Computed values

- Pb12Bi2Se15 (I4/m), (101) surface: r2SCAN+rVV10 surface energy σ 0.39 J m⁻²
- rhombohedral SnZnRu₄Ta₂(112̄3) surface (No. 166): r²SCAN surface energy σ 2.78 J m⁻²
- triclinic Ti₆BaO₁₃(211̄) surface (No. 2): r²SCAN surface energy σ 0.87 J m⁻²
- monoclinic NO₂F(201) surface (No. 9): r2SCAN+rVV10 surface energy σ 0.16 J m⁻²
- tetragonal SnMgSb₂(112) surface (No. 122): r²SCAN surface energy σ 0.50 J m⁻²
- rhombohedral ScKS₂(101̄7) surface (No. 166): r2SCAN+rVV10 surface energy σ 0.60 J m⁻²
- hexagonal antiperovskite BiBa₃N(112̄0) surface: r²SCAN surface energy σ 0.57 J m⁻²
- tetragonal Al₃Re₅(104) surface (No. 123): r²SCAN surface energy σ 2.45 J m⁻²
- tetragonal Pd₂YB₂C(213) surface (No. 139): r²SCAN surface energy σ 1.55 J m⁻²
- hexagonal TlPd(101̄1) surface (No. 194): r²SCAN (remark: perhaps lowered by a distortion) surface energy σ 0.22 J m⁻²
- monoclinic Al₅Cu₄Ni(313̄) surface (No. 12), no spin: r²SCAN surface energy σ 1.60 J m⁻²
- hexagonal CdTi₂C(0001) surface (No. 194): PBEsol surface energy σ 1.58 J m⁻²
- 4H-SiC(213̄0) surface (No. 186): r²SCAN surface energy σ 3.14 J m⁻²; vs measured: SiC (phase not stated): mean surface energy = 2.8 J/m² (ceramic)
- Co2TiO6 (P21/c), (10-1) surface: r²SCAN surface energy σ 1.18 J m⁻²
- monoclinic ordered W₀.₅Mo₀.₅O₃(001) surface (No. 14): r2SCAN+U surface energy σ 0.35 J m⁻²
- NaMgN (R3m), (10-17) surface: r2SCAN+rVV10 (remark: may be polar) surface energy σ 0.97 J m⁻²
- TiV2B4 (Immm), (121) surface: r²SCAN surface energy σ 3.33 J m⁻²
- orthorhombic Sn₆Fe₂Mn₄Er(021) surface (No. 35): r²SCAN surface energy σ 0.99 J m⁻²
- tetragonal Zr₂Si₃(001) surface (No. 119): r²SCAN surface energy σ 1.80 J m⁻²
- orthorhombic ordered W₀.₅Mo₀.₅I₂(111) surface (No. 36): r²SCAN surface energy σ 0.11 J m⁻²
- monoclinic GaAgSi₂P₄(110) surface (No. 7): r2SCAN+rVV10 (remark: may be polar) surface energy σ 0.89 J m⁻²
- orthorhombic Au₃Rb₂(011) surface (No. 71): r²SCAN surface energy σ 0.35 J m⁻²
- InN(213̄0) surface: r2SCAN+rVV10 surface energy σ 1.72 J m⁻²
- orthorhombic ZnCo₇B₄(101) surface (No. 65): r²SCAN surface energy σ 2.56 J m⁻²